When the (010) facet of Er2 Pt1 (Pnma) is calculated with r2SCAN, the electron work function is 3.23 eV. When the (101) surface of ErPt2Si2 (I4/mmm) is calculated with r2SCAN, the electron work function is 3.57 eV. When the (111) surface of MgCu2-type SrAl2 (Fd-3m) is calculated with PBE, the electron work function is 2.34 eV. We ran r2SCAN on the (100) facet of Ac1 Al1 Rh1 Si2 (I4mm) and found that its electron work function is 3.70 eV. When the (100) facet of Si4 Ta4 Zr1 (P21) is calculated with r2SCAN+rVV10, the electron work function is 4.78 eV. We ran r2SCAN on the (110) facet of Ge1 Hf1 Mo1 (Pnma) and found that its electron work function is 3.94 eV. When the (010) surface of Th3Rh (Cmcm) is calculated with r2SCAN, the electron work function is 3.18 eV. We ran r2SCAN+rVV10 on the (001) facet of Li1 Rh1 Sb1 (P4/nmm) and found that its electron work function is 3.43 eV. We ran r2SCAN on the (112) facet of Ac1 Al1 Si1 (Imma) and found that its electron work function is 3.57 eV. We ran r2SCAN+rVV10 on the (110) facet of Pd1 Tl1 (Pm-3m) and found that its electron work function is 4.37 eV. We ran r2SCAN on the (010) facet of Cu1 Nb3 Ru2 Sn3 (Cc) and found that its electron work function is 4.40 eV. When the (001) facet of Sc1 Te4 Zr1 (P2/m) is calculated with PBE, the electron work function is 5.42 eV. We ran r2SCAN on the (331) facet of full-Heusler Rh2ZrSn and found that its electron work function is 3.60 eV. We ran r2SCAN+rVV10 on the (001) facet of La1 Rh2 Si2 (I4/mmm) (alternate slab termination) and found that its electron work function is 2.34 eV. We ran r2SCAN on the (210) surface of NaAuSn (Pnma) and found that its electron work function is 3.69 eV. When the (211) facet of Be1 Ir2 (I4/mcm) is calculated with PBE, the electron work function is 5.19 eV.